Computed values

At the r²SCAN+rVV10 level, a nanosheet of monoclinic vanadium manganese bromide (V₂MnBr₆) (space group C2/m) (1 layer) (remark: not the ground state) shows a formation energy of -1.41 eV/atom.